{"compound": "tetragonal yttrium niobate", "system": "under uniaxial strain of -1.5% in the [001] direction", "method": "mTASK", "calculated VBM–CBM gap [eV]": 5.09, "observed": "unstrained YNbO4 (C2/c): optical gap 4.3 eV (luminescence excitation spectrum)"}
{"compound": "Ga2Hg2S3Te", "space_group": "P3m1, no. 156", "system": "external pressure of 1 GPa", "method": "HSE06+D3(BJ)", "calculated VBM–CBM gap [eV]": 0.00}
{"compound": "GaAl3B2Sb6", "space_group": "P3m1", "method": "r²SCAN0", "calculated VBM–CBM gap [eV]": 0.87}
{"compound": "Au8Sn", "space_group": "I4/mmm", "method": "HSE06 hybrid DFT", "calculated VBM–CBM gap [eV]": 0.00}
{"compound": "In3Ga3SbAs5", "space_group": "Pmm2", "method": "HISS+SOC", "calculated VBM–CBM gap [eV]": 0.66}
{"compound": "PbBrI", "space_group": "R-3m", "system": "at 1 GPa", "method": "HSE06+D3", "calculated VBM–CBM gap [eV]": 2.82}
{"compound": "Al2Co3Mo3", "space_group": "R32, no. 155", "system": "external pressure of 12 GPa", "method": "r²SCAN+rVV10", "calculated VBM–CBM gap [eV]": 0.00}
{"compound": "MgGeTe2", "space_group": "R-3m, no. 166", "method": "DFT (PBEsol)", "calculated VBM–CBM gap [eV]": 0.22}
{"compound": "Pd8Te", "space_group": "I4/mmm, no. 139", "system": "under uniaxial strain of +1% in the [001] direction", "method": "HSE06 hybrid DFT", "calculated VBM–CBM gap [eV]": 0.00}
{"compound": "AlN (aluminum nitride)", "space_group": "Fm-3m, no. 225", "system": "applied [110]–[001] shear of +2.4%", "method": "GLLB-SC", "calculated VBM–CBM gap [eV]": 7.42, "observed": "unstrained AlN (phase not stated): band gap 6.2 eV (extrapolated to 0 K, Varshni fit)"}
{"compound": "SnSr2O2S2", "space_group": "C2/m, no. 12", "method": "HSE06 hybrid DFT", "calculated VBM–CBM gap [eV]": 3.47}
{"compound": "YMn2Hg", "space_group": "R3m", "method": "AM05", "calculated VBM–CBM gap [eV]": 0.00}